We ran DFT (r2SCAN) on NpSiTe (P21/m) and found that its calculated E_g is 0.00 eV.
When SiO2 zeolite TON with 3 bridging CF2 groups is calculated with PBE perturbation theory for the electronic part and Born charges, with r2SCAN-D4 force constants, the zero-frequency dielectric constant is 3.64.
When Ni(2-aminopyrazine)[Pd(CN)4] (ε = +0.2%) is calculated with the DFT code (rVV10), the SO2 binding energy (BE) is 75.3 kJ mol⁻¹, the mass per unit volume is 1.58 g/cm³, the limiting pore aperture is 4.0 angstrom and the fractional free volume is 49.0 %.
We ran DFT (PBE) on CuZn2Te3 (Cmc21) and found that its average volume per atom is 28.1 Å³/atom.